With DFT (r2SCAN), we obtain for antipolar Pbca-ZrO$_2$ with 6.25% of the host cations replaced by neodymium and 1.56% of the oxygen sites left vacant to compensate (clamped to the polar phase's (111) plane at -2% biaxial strain, in its own lowest orientation, one quasi-random Zr30Nd2O63 cell) (remark: not checked against measurements) a total energy difference with respect to the Pca2_1 ferroelectric film of -0.5 meV per formula unit.
Calculations on CC(O)CC(O)O* dissociation into OC(O)CCO* and C* on Ir(100) with rev-vdW-DF2 (remark: this method missed its lab check) yield a forward barrier E$_a$,fwd, referenced to the adsorbed reactant of 0.98 eV.
With PBEsol + Kubo-Greenwood, we obtain for site-exchange disorder in cubic RuAl (Pm$\bar{3}$m) (long-range order parameter 0.51, where 1 is ordered and 0 random, begun with parallel moments, atoms at rest, averaged over directions, two spin channels in parallel) (remark: not checked against measurements; spin mixing could raise it; relaxed without spin) an electrical resistivity in the T → 0 limit of 227 μΩ-cm.
With r2SCAN on HSE06 geometries, we obtain for Hf on In's site next to interstitial O in bixbyite In2O3 (Ia-3) (charge 0, spin 1/2, on the In site with 6 O at a mean 2.19 Å, about C1 symmetry) (remark: this charge is never the stable one) a N↑ − N↓ summed over all Hf atoms of -0.02 electrons, a N↑ − N↓ summed over all In atoms of -0.01 electrons and a N↑ − N↓ summed over all O atoms of 1.02 electrons.
Calculations on the reaction Si-Si + H2S → Si-SH + H-Si of one molecule with one Si-Si bond in hydrogenated amorphous silicon carbide (a-SiC:H, 42 at.% H, Si$_{40}$C$_{44}$H$_{60}$ cell) (at one 2.31 Å bond picked as typical, with the attacked Si bonded to 1 H, 2 C and 1 Si, and the leaving Si to 2 C and 2 Si at angles of 103°, 113° and 114° to the bond, with the molecule beside it, before it reacts) with r2SCAN+rVV10 (remark: the glass is a bond-switching model) yield a net atomic charge on the attacked Si (Bader) of 2.00 e, a Bader charge on the leaving Si atom of 1.64 e, a Bader effective charge of the S atom originating from the molecule of 0.08 e and an atoms-in-molecules (AIM) net charge of the transferred hydrogen of -0.03 e.
Calculations on a Ti atom occupying an Al lattice site in zinc blende AlAs (in its lowest form at each charge) with hybrid DFT (HSE06) (remark: not checked against measurements) yield a (0/-1) level relative to the valence band maximum of 1.68 eV, a pressure coefficient of ε(0/-1) − E$_V$ of 22 meV/GPa and a pressure coefficient of the depth of the (0/-1) charge transition level below the conduction band edge of -43 meV/GPa.
Calculations on C on Ge's site next to N on Ge's site in diamond-cubic Ge (Fd-3m) (at the measured lattice, charge 0, C3v symmetry, atom: the defect's N, with 3 Ge as neighbours) with DFT (r2SCAN) (remark: the cell may be too small) yield a single-atom spring constant k$_{max}$ along the stiffest direction with all other atoms clamped of 14.9 eV/Å², a middle eigenvalue of the on-site force-constant matrix with all other atoms held fixed of 14.8 eV/Å² and a smallest eigenvalue of the on-site force-constant matrix with all other atoms held fixed of 3.13 eV/Å².
Calculations on BAs (F-43m) with Zn on 3.12% of the B sites (1.1×10²¹ cm⁻³) (periodic array of neutral dopants, at the undoped r2SCAN lattice, no spin-orbit coupling) with TASK on r2SCAN geometries (remark: the same calculation in HSE06 missed its lab check) yield a computed shift in band-gap energy when the undoped host is given as many holes, balanced by a uniform negative background charge of 0.020 eV, a hole optical effective mass (undoped host, same hole concentration, jellium background) of 0.312 m0 and an unscreened plasma energy E$_p$ of the host crystal with the same hole density compensated by jellium instead of dopant ions of 2.25 eV.
Calculations on an H on metal at interstitial H (charge -1) in amorphous oxide of In and Zn in the atomic ratio 2:1 with LAK on r2SCAN geometries (remark: such values missed their lab check, which had only other elements; a learned potential made the glass; some sites may ionize in a larger cell; some sites aren't minima in HSE06; some sites include a lasting rearrangement of the glass; most sites probably have a lower form) yield a size of the quadrupole coupling C_Q of ²H, mean over the 4 sites where it's bonded to 2 Zn of 0.059 MHz.
With DFT (LDA), we obtain for a ZrSSe (S-Zr-Se from the bottom) on SnS$_2$ bilayer sliding from AbC AcB to AbC BaC stacking (sites lettered from the bottom, anions in capitals, strained to a common lattice) (remark: not checked against measurements) a maximum interlayer shear stress for sliding out of AbC BaC stacking of 503 MPa.
Calculations on Ni(CH3CH(CH2)CH3)(tmeda)Cl adsorbed on Al-terminated Ni2Al3(10-11) (tmeda: tetramethylethylenediamine) with rev-vdW-DF2 (remark: some starts fell apart, so it may be short-lived) yield a shortest C–Al bond length between adsorbate and surface of 2.08 angstrom, a shortest Cl–Al bond length between adsorbate and surface of 2.29 angstrom, a Ni–C bond length in the adsorbate of 2.19 angstrom, a Ni–H bond length in the adsorbate of 1.82 angstrom, a C–H bond length in the adsorbate of 1.14 angstrom and a longest carbon-carbon bond length in the adsorbate of 1.54 angstrom.
Calculations on a Si atom (bonded to 3 N at 1.74 to 1.77 Å and 1 Se at 2.19 Å; bonded to the added Se; 6.0 Å into the amorphous Si3N4 from the other interface) at an N dangling bond (backed by two Si) with Se in place of the N (charge 0; 5.6 Å into the amorphous Si3N4 from the interface) in a stack of SiO$_2$/Si$_3$N$_4$ with HSE06 ΔSCF (remark: atoms' shifts narrowly missed their lab check; one small model of the interface; the frozen core made Si's shifts 12% too large in test molecules) yield a Si 2p binding energy shift relative to the average inside the defect-free amorphous Si$_3$N$_4$ of 0.15 eV.